DFT results

Calculations on rhombohedral Hg2BiCl in R3m, no. 160 (external pressure of 0.5 GPa) with PET-OMat-S (machine-learned potential) yield a volume of 38 Å³/atom. With LDA, we obtain for hexagonal W2MoN3 in P-6m2, no. 187 a near-Fermi-level density of states (DOS, window half-width ≈ 0.2 eV) of 0.532 states/eV per atom. With SCAN, we obtain for Cs2LiGaCl6 in Fm-3m a theoretical VBM–CBM gap of 3.1 eV. Calculations on monoclinic WReSe4 in P2_1/m, no. 11 with PBE+D3(BJ) yield a theoretical VBM–CBM gap of 0.0 eV. With optB86b-vdW, we obtain for Sr2NbTiO6 in P4/mmm a near-Fermi-level density of states (DOS, window half-width ≈ 0.2 eV) of 0.194 states/eV per atom. With PBEsol, we obtain for cubic LaSnAlTiO6 in F-43m, no. 216 (remark: doubtful) an orientationally averaged effective hole mass (harmonic average) of 0.844 m_e. Calculations on LaCu2AlO4 in C2/m (at 5 GPa) with PBEsol yield a CBM effective mass of 0.52 m_e. With r2SCAN, we obtain for cubic Na2LiInF6 in Fm-3m, no. 225 a theoretical E_g^dir of 5.935 eV. Calculations on Ge2Si3 in R3m (+2% biaxial strain in the (0001) plane) with GFN1-xTB (tight binding) yield a CBM effective mass of 0.33 m_e. Calculations on trigonal Ag9InSnBi in P3m1, no. 156 with r2SCAN yield a near-Fermi-level density of states (DOS, window half-width ≈ 0.4 eV) of 0.310 states/eV per atom. Calculations on a two-dimensional structure of VReS4 (uniaxial strain ε_xx = +4.5%, x ∥ shortest lattice vector) with HSE06 yield an E_vac − E_VBM of 6.0 eV. Calculations on tetragonal SrAl2TiO6 in P4/mmm, no. 123 (fixed SrAl2ZrO6 cell) with PBE yield an orientationally averaged effective hole mass (harmonic average) of 0.640 m_e.